chromium metal (Im-3m)
functional: HSE06
electronic density of states near the Fermi level (within about 0.4 eV): 0.409 states/eV per atom

Mg4ZnCdS6 (C2/m), at a pressure of 10 GPa
functional: r2SCAN
ε(0): 15

MgNb2Si2 (P4/mbm), lattice fixed to that of MgMo2Si2
functional: LDA (VWN)
electronic density of states near the Fermi level (within about 0.2 eV): 0.691 states/eV per atom

MoRu2 (P-6m2)
functional: r2SCAN
average volume per atom: 14 Å3/atom

LuCoC2 (Amm2), strained +2.25% in shear between [001] and [010]
functional: SCAN+rVV10
electronic density of states near the Fermi level (within about 0.2 eV): 0.347 states/eV per atom
E_strain: 2.591 meV atom⁻¹
shear component of the stress tensor: 3.409 GPa

B2NP (P-4m2), at a pressure of 2 GPa
functional: r2SCAN
lattice constant a: 2.896 Å
c lattice constant: 8.143 Å
density ρ: 3.240 g/cm3
average nearest-neighbor distance ⟨d_NN⟩: 1.746 Å
shortest N–neighbor distance in the first coordination shell: 1.671 Å
longest center-to-vertex distance in the N coordination polyhedron: 1.685 Å

TiAuZnIn (F-43m)
functional: r2SCAN+rVV10
formation enthalpy: -0.2 eV atom⁻¹

MnCrB2 (Amm2), lattice fixed to that of WCrB2
functional: HISS
calculated band gap E_g: 0.0 eV

InNiSn (P42/mmc)
functional: PET-OMat-S (machine-learned potential)
shear modulus (VRH average): 21.19 GPa
Young's modulus (Voigt–Reuss–Hill average): 58.11 GPa
C11: 105.3 GPa
C12: 54.53 GPa
C13: 57.98 GPa
C33: 127.2 GPa

InGaAsP (R3m)
functional: vdW-DF-cx
remark: doubtful: it includes the strain energy of another functional's geometry
formation enthalpy: -0.1 eV atom⁻¹

Ti3TaGa2N2 (P3m1)
functional: HSE06
lowest zone-center optical phonon frequency (negative if imaginary): 84.01 cm^-1

ZrSe (P63/mmc)
functional: HSE06
electronic density of states near the Fermi level (within about 0.4 eV): 0.282 states/eV per atom

PdRh3 (P4/mmm)
functional: LDA
calculated band gap E_g: 0.0 eV

ordered Sn0.25Si0.75 (Imm2), +1.6% [001] uniaxial strain
functional: M08-HX
calculated lowest direct bandgap: 2.793 eV

Ta3In (P4/mmm), biaxially strained by -1.2% in the (100) plane
functional: PET-MAD-S 1.6 (machine-learned potential)
lowest zone-center optical phonon frequency (negative if imaginary): 107.0 cm^-1

Ba4N2FI (R-3m)
functional: r2SCAN+SOC
orientationally averaged effective hole mass (harmonic average): 2.455 m_e